First-principles data

Task: estimate the r²SCAN result for Mo$_{2}$Co (I4/mcm, #140).
Answer: √⟨v_F²⟩ 2.65 10⁵ m/s